Simulation summary

With PET-OMat-S (machine-learned potential), we obtain for Hg₃CdZnSTe₄ (space group Cm, no. 8) (remark: doubtful: the cell and its end members may not have kept one structure) an excess enthalpy over a mechanical mixture of R3m Cd₂Hg₃STe₄ and R3m Zn₂Hg₃STe₄ of -1.958 meV per atom.